Crystal	Symmetry	Case	Functional	Result
delafossite copper indium oxide	No. 166	-	HSE06	lattice thermal conductivity in its best direction at 300 K by the Boltzmann equation in HSE06 41.89 W/(m K)
Mg₂Si₂AsP₃	No. 5	-	HSE06	computed least direct gap 1.92 eV
AgCuAl2S4	I-4	-	rev-vdW-DF2	volume 19.8 Å³ per atom
Bi₂Te₂Se (0001)	No. 166	-	r2SCAN+rVV10	surface energy 0.15 J/m²
Ho2Sn2O7	Fd-3m	-	r2SCAN	lattice thermal conductivity in its best direction at 300 K by the Boltzmann equation in r2SCAN 3.26 W/(m K)
lanthanum tungsten oxide La₆WO₁₂	No. 148	-	Boltzmann equation in the hybrid HSE06	share of the lattice thermal conductivity that is tunnelling between modes at 300 K by the Boltzmann equation in HSE06 15.00 %; ratio of the best direction's lattice thermal conductivity to the worst's at 300 K by the Boltzmann equation in HSE06 1.19; lattice thermal conductivity in its worst direction at 300 K by the Boltzmann equation in HSE06 2.82 W/(m K); mean width of the phonons, as a share of their frequency, at 300 K by the Boltzmann equation in HSE06 3.10 %; mean lattice thermal conductivity in HSE06 at 300 K 3 W/(m K)
yttrium tin selenide Y₂SnSe	No. 141	-	r2SCAN+rVV10, harmonic	root-mean-square displacement of Sn along one axis at 298 K by r2SCAN with dispersion forces 0.0812 Å
holmium cadmium telluride Ho₂CdTe₄	No. 227	temperature: 300	HSE06	lattice thermal conductivity in its best direction at 300 K by the Boltzmann equation in HSE06 2.08 W/(m K); mean lattice thermal conductivity with one isotope of each element at 300 K by the Boltzmann equation in HSE06 2.09 W/(m K); share of the heat-carrying phonons' scattering that is by four-phonon collisions at 300 K by the Boltzmann equation in HSE06 14.4 %; free path beyond which half of the heat is carried at 300 K by the Boltzmann equation in HSE06 105.1 nm; lattice thermal conductivity along a at 300 K by the Boltzmann equation in HSE06 2.08 W/(m K); lattice thermal conductivity along b at 300 K by the Boltzmann equation in HSE06 2.08 W/(m K)
Mn₂Ir intermetallic	No. 63	(131) surface plane	r2SCAN	surface energy 2.02 J/m²
iron nickel phosphide Fe₃NiP₂	No. 26	-	r2SCAN	bulk modulus 215 GPa
zirconium telluride ZrTe₄	No. 124	-	HSE06	density 6.28 g/cm³; energy above competing phases 25 meV/atom
Sc₃Mg₂Zr intermetallic	No. 123	-	r2SCAN+rVV10, for the best-conducting or the mean polarisation	energy of the lowest plasmon for the best-conducting or the mean polarisation 13.14 eV